Calculated properties

| Compound | Symmetry | Theory | Result |
|---|---|---|---|
| CsMnCrF6 | P312 | r2SCAN+U | distance between the nearest chromium and fluorine atoms 1.92 angstrom; distance between the nearest manganese and fluorine atoms 2.13 angstrom; distance between the nearest cesium and fluorine atoms 2.98 angstrom |
| Ti$_{3}$MnFe$_{4}$ | P4/mmm | r²SCAN | distance between the nearest manganese and iron atoms 2.54 angstrom; distance between the nearest titanium and iron atoms 2.62 angstrom |
| AgCoSe$_{2}$ | P2$_{1}$/m | r²SCAN | distance between the nearest cobalt and selenium atoms 2.37 angstrom; distance between the nearest silver and selenium atoms 2.51 angstrom |
| VRe | Pm$\bar{3}$m | r²SCAN | distance between the nearest vanadium and rhenium atoms 2.62 angstrom |
| Y$_{2}$Pd$_{3}$Ga$_{5}$ | Ibam | r²SCAN | distance between the nearest palladium and gallium atoms 2.47 angstrom; distance between the nearest yttrium and gallium atoms 3.08 angstrom |
| Ra$_{2}$AtBrF$_{2}$ | P4mm | r2SCAN+rVV10 | distance between the nearest radium and fluorine atoms 2.71 angstrom; distance between the nearest bromine and fluorine atoms 3.47 angstrom; distance between the nearest radium and astatine atoms 3.70 angstrom |
| Tl$_{3}$YBi$_{2}$Se$_{6}$ | C2/m | r2SCAN+rVV10 | distance between the nearest yttrium and selenium atoms 2.88 angstrom; distance between the nearest bismuth and selenium atoms 2.94 angstrom; distance between the nearest thallium and selenium atoms 3.25 angstrom |
| Ta2PtAl | P4mm | r²SCAN | distance between the nearest platinum and aluminum atoms 2.62 angstrom; distance between the nearest tantalum and aluminum atoms 2.83 angstrom; shortest Ta–Ta bond length 2.84 angstrom |
| CaCuScS3 | Pnma | r²SCAN | distance between the nearest copper and sulfur atoms 2.25 angstrom; distance between the nearest scandium and sulfur atoms 2.52 angstrom; distance between the nearest calcium and sulfur atoms 2.84 angstrom |
| La$_{5}$CoAu$_{2}$N | Cmc2$_{1}$ | r²SCAN | distance between the nearest lanthanum and nitrogen atoms 2.28 angstrom; distance between the nearest lanthanum and cobalt atoms 2.41 angstrom; distance between the nearest lanthanum and gold atoms 3.11 angstrom |
| LaCF | C2/m | r²SCAN | shortest C–C bond length 1.33 angstrom; distance between the nearest lanthanum and carbon atoms 2.48 angstrom; distance between the nearest lanthanum and fluorine atoms 2.53 angstrom |
| SrPd$_{2}$As$_{2}$ | I4/mmm | r²SCAN | shortest As–As bond length 2.54 angstrom; distance between the nearest palladium and arsenic atoms 2.55 angstrom; distance between the nearest strontium and arsenic atoms 3.36 angstrom |
| Ba2PdAu2 | C2/m | r²SCAN | distance between the nearest palladium and gold atoms 2.74 angstrom; distance between the nearest barium and palladium atoms 3.25 angstrom |
| TaW$_{2}$ | I4/mmm | r²SCAN | shortest W–W bond length 2.73 angstrom; distance between the nearest tantalum and tungsten atoms 2.80 angstrom |
| La4NiIr2 | C2/m | r²SCAN | distance between the nearest nickel and iridium atoms 2.61 angstrom; distance between the nearest lanthanum and iridium atoms 2.82 angstrom |
| Co$_{2}$Rh$_{3}$Pt$_{3}$ | Pmmm | r²SCAN | distance between the nearest cobalt and rhodium atoms 2.66 angstrom; distance between the nearest rhodium and platinum atoms 2.67 angstrom; shortest Pt–Pt bond length 2.70 angstrom |